First-principles data

vdW-DF-cx predicts that diamond-cubic germanium has an electronic DOS in a window of about ±0.4 eV centered on the Fermi energy of 0.040 states/eV per atom.
TPSS predicts that neutral Vac_Os in B2 OsTi (32-atom supercell) has an electronic DOS in a window of about ±0.4 eV centered on the Fermi energy of 0.289 states/eV per atom.
DFT-r2SCAN predicts that tetragonal PdIrGe (P4/nmm) has an electronic DOS in a window of about ±0.4 eV centered on the Fermi energy of 0.634 states/eV per atom.
DFT-PBEsol predicts that beta-cobalt (remark: doubtful) has an electronic DOS in a window of about ±0.4 eV centered on the Fermi energy of 1.143 states/eV per atom.